According to TM, a neutral Sn interstitial (Sn_i) in C5 Ge1 Si4 Sn2 (P2, monoclinic) (48-atom cell, chemical potentials of the pure elements) (remark: doubtful: it includes the strain energy of another functional's geometry) has a formation energy of 4.85 eV.
According to r2SCAN+SOC, a neutral H interstitial in Nb4Ru (P-1) (35-atom cell, Ru-rich) (remark: doubtful: it includes the strain energy of another functional's geometry) has a formation energy of -0.14 eV.
According to MACE-MPA-0 (machine-learned potential), a neutral W-on-Si antisite (site 4 of 5) in W4MoGe5Si5 (Cm) (30-atom cell, from the pure elements) has a formation energy of 2.36 eV.
At the HSE06 hybrid DFT level, a neutral Si-on-Ni antisite defect (Si_Ni) (next to 8 Ni and 4 Si) in Ga2 Ni5 Si1 (I4/mmm, tetragonal) (32-atom cell, chemical potentials of the pure elements) (remark: doubtful: it includes the strain energy of another functional's geometry) shows a formation energy of -0.58 eV.
At the optB88-vdW level, a neutral Si interstitial in Ti5GeSi2 (Ama2) (32-atom cell, from the pure elements) (remark: doubtful: it includes the strain energy of another functional's geometry) shows a formation energy of -0.19 eV.
At the r2SCAN meta-GGA level, a neutral Si-on-Ag antisite defect (Si_Ag) in Ag1 Si1 Sr1 (I-4m2, tetragonal) (30-atom cell, chemical potentials of the pure elements) shows a formation energy of -0.69 eV.
According to SevenNet-0 (machine-learned potential), a neutral C vacancy in Ti2CGe MAX phase (P63/mmc) (32-atom cell, from the pure elements) has a formation energy of 2.80 eV.
According to MACE-MPA-0 (machine-learned potential), neutral interstitial H (H_i) in As1 P1 Sc2 (P4/mmm, tetragonal) (32-atom cell, chemical potentials of the pure elements) has a formation energy of 0.65 eV.